## amorphous InGaZnO4, O atom (bonded to 1 In, 1 Ga and 2 Zn; 2.97 Å from the defect) at interstitial H (charge +1; as a hydroxyl; nearest metals Ga at 2.3 Å, Ga at 2.4 Å, Zn at 2.6 Å, Zn at 2.6 Å and Ga at 2.9 Å)
r2SCAN results
remark: not checked against measurements; a learned potential made the glass; without the cell's charged background, about 0.2 eV higher per unit of positive charge; with the core hole its sign may differ
initial-state O 1s core-level shift (CLS) from the mean O binding energy in the defect-free film: 0.09 eV
O 1s BE shift (initial state only, same atom, defective minus pristine): 0.08 eV